Calculated properties

* hydrogen interstitial in low-density a-InGaZnO$_{4}$ with a density of 5.24 g cm⁻³, structure 8, 168 atoms per cell: HISS (remark: a learned potential made the glass; the activation energy is too high, to judge by measurements) percolation barrier for migration, referenced to the deepest site, charge +1 1.63 eV